We ran PBEsol on MgZn [P63/mmc, No. 194] (biaxially strained by -1% in the (0001) plane) and found that its perpendicular strain ε_⊥ along the (0001) normal is 1.081 %.

We ran PBEsol on Cs4Au6S5 [P31m] (+3% biaxial strain in the (0001) plane) and found that its perpendicular strain ε_⊥ along the (0001) normal is -3.782 %.

When ZnHgTe2 [R3m, No. 160] (biaxially strained by +2% in the (0001) plane) is calculated with PBE, the perpendicular strain ε_⊥ along the (0001) normal is -1.311 %.

When HfZr2N3 [P-3m1, No. 164] (biaxially strained by -3% in the (0001) plane) is calculated with PBEsol, the perpendicular strain ε_⊥ along the (0001) normal is 2.532 %.

We ran r²SCAN on ZnIn5 [R32, No. 155] (biaxially strained by +0.5% in the (0001) plane) and found that its perpendicular strain ε_⊥ along the (0001) normal is -0.468 %.

When HfMo2N3 [P-6m2, No. 187] (biaxially strained by -1.2% in the (0001) plane) is calculated with r²SCAN, the perpendicular strain ε_⊥ along the (0001) normal is 0.675 %.

When Al4Te2SeS [P3m1, No. 156] (biaxially strained by -3% in the (0001) plane) is calculated with PBE+D3(BJ), the perpendicular strain ε_⊥ along the (0001) normal is 1.575 %.

We ran r²SCAN on W2NbCrN4 [P3m1, No. 156] (biaxially strained by +2% in the (0001) plane) and found that its perpendicular strain ε_⊥ along the (0001) normal is -1.010 %.

We ran PBE on InGaSb2 [P3m1, No. 156] (biaxially strained by -3% in the (0001) plane) and found that its perpendicular strain ε_⊥ along the (0001) normal is 1.413 %.

When Hf3Al3C5 [P63/mmc, No. 194] (biaxially strained by +1% in the (0001) plane) is calculated with PBE, the perpendicular strain ε_⊥ along the (0001) normal is -0.499 %.

We ran r2SCAN+D3(BJ) on HfTi4S3Se7 [P3m1] (+2.4% biaxial strain in the (0001) plane) and found that its perpendicular strain ε_⊥ along the (0001) normal is -1.531 %.

We ran PBEsol on HfZrC2 [R-3m, No. 166] (biaxially strained by -1.5% in the (0001) plane) and found that its perpendicular strain ε_⊥ along the (0001) normal is 0.874 %.

When NiNbS4 [P-6m2, No. 187] (biaxially strained by -1.2% in the (0001) plane) is calculated with PBE+D3(BJ), the perpendicular strain ε_⊥ along the (0001) normal is 0.386 %.

When Ge2SbAlTe5 [P3m1, No. 156] (biaxially strained by +1% in the (0001) plane) is calculated with rev-vdW-DF2, the perpendicular strain ε_⊥ along the (0001) normal is -0.996 %.

We ran PBE+D3(BJ) on Zn2PCl [P3m1, No. 156] (biaxially strained by +1.5% in the (0001) plane) and found that its perpendicular strain ε_⊥ along the (0001) normal is -0.854 %.

When Ga2TeSe [P-3m1, No. 164] (biaxially strained by -1% in the (0001) plane) is calculated with PBE+D3(BJ), the perpendicular strain ε_⊥ along the (0001) normal is 0.555 %.

When tsumoite (BiTe) (biaxially strained by -1% in the (0001) plane) is calculated with PBE+D3(BJ), the perpendicular strain ε_⊥ along the (0001) normal is 1.127 %.

When YSc2N3 [P-3m1] (-1.6% biaxial strain in the (0001) plane) is calculated with PBE, the perpendicular strain ε_⊥ along the (0001) normal is 0.711 %.

We ran PBEsol on Sn2Ge5Si [P3m1, No. 156] (biaxially strained by -1.6% in the (0001) plane) and found that its perpendicular strain ε_⊥ along the (0001) normal is 0.615 %.

We ran PBE+D3(BJ) on trigonal Se (biaxially strained by +0.8% in the (0001) plane) and found that its perpendicular strain ε_⊥ along the (0001) normal is -0.411 %.

When GaAlN2 [P3m1] (+1% biaxial strain in the (0001) plane) is calculated with PBEsol, the perpendicular strain ε_⊥ along the (0001) normal is -0.519 %.

When GeSi3C3Sn [P3m1] (+2% biaxial strain in the (0001) plane) is calculated with rev-vdW-DF2, the perpendicular strain ε_⊥ along the (0001) normal is -0.337 %.

We ran PBE on ZnMnSeS [P3m1, No. 156] (biaxially strained by +1.6% in the (0001) plane) and found that its perpendicular strain ε_⊥ along the (0001) normal is -1.288 %.

When Al2RuFeO6 [R3, No. 146] (biaxially strained by +0.75% in the (0001) plane) is calculated with PBEsol (remark: doubtful), the perpendicular strain ε_⊥ along the (0001) normal is -0.663 %.

When ScVSe2Te2 [P-6m2, No. 187] (biaxially strained by +2% in the (0001) plane) is calculated with PBE+D3(BJ), the perpendicular strain ε_⊥ along the (0001) normal is -0.820 %.

We ran PBE on NbMoCN [P3m1, No. 156] (biaxially strained by -2.4% in the (0001) plane) and found that its perpendicular strain ε_⊥ along the (0001) normal is 1.131 %.

When Ga3Al2Sb5 [R3m, No. 160] (biaxially strained by +1.5% in the (0001) plane) is calculated with PBE, the perpendicular strain ε_⊥ along the (0001) normal is -0.688 %.

When Nb3Ta3PtAl [R3, No. 146] (biaxially strained by +1.5% in the (0001) plane) is calculated with r²SCAN, the perpendicular strain ε_⊥ along the (0001) normal is -1.473 %.

We ran PBE+D3(BJ) on AuBSe2 [P3m1, No. 156] (biaxially strained by -1.5% in the (0001) plane) and found that its perpendicular strain ε_⊥ along the (0001) normal is 0.444 %.

We ran PBE on Ga5P3As2 [R3m] (+2.4% biaxial strain in the (0001) plane) and found that its perpendicular strain ε_⊥ along the (0001) normal is -0.938 %.

When Au2AgSn [P-6m2, No. 187] (biaxially strained by -1% in the (0001) plane) is calculated with LDA, the perpendicular strain ε_⊥ along the (0001) normal is 1.705 %.

When YbCrMnBi2 [P3m1, No. 156] (biaxially strained by +3% in the (0001) plane) is calculated with PBE, the perpendicular strain ε_⊥ along the (0001) normal is -2.920 %.